First-principles data

Q: What does r2SCAN+D3(BJ) give for MgSiAs2 (space group Pna2_1, #33) (remark: without LO-TO splitting)?
A: The ω_max(Γ) is 413 cm⁻¹.

Task: estimate the DFT (r2SCAN) result for ScInW2N6 (space group Pm, #6) (under biaxial strain of -3% in the (100) plane, other dimensions fixed) (remark: without LO-TO splitting).
Answer: ω_max(Γ) 1015 cm⁻¹

Task: estimate the PET-OMat-S (machine-learned potential) result for IrGe2 (space group P6/mmm, #191) (remark: without LO-TO splitting).
Answer: ω_max(Γ) 196 cm⁻¹

Task: estimate the PET-OMat-S (machine-learned potential) result for V4GaSiN2 (space group P-6m2, #187) (remark: without LO-TO splitting).
Answer: ω_max(Γ) 590 cm⁻¹